PET-MAD-S 1.6 (machine-learned potential) gives Fr2LuAgI3Br3 in Fmm2, orthorhombic (remark: doubtful: the cell and its end members may not have kept one structure) a formation energy referenced to the Fm-3m phases of Fr2LuAgBr6 and Fr2LuAgI6 of 7.723 meV per atom.

r2SCAN+SOC gives Fr2LuAgI2Br4 in I4/mmm, tetragonal (remark: doubtful: the cell and its end members may not have kept one structure) a formation energy referenced to the Fm-3m phases of Fr2LuAgBr6 and Fr2LuAgI6 of 6.563 meV per atom.